First-principles data

- Mo (Im-3m), point defect S_{Mo}, 108-atom host supercell: r²SCAN middle principal value of the elastic dipole tensor -4.1 eV, highest principal value of the elastic dipole tensor -4.1 eV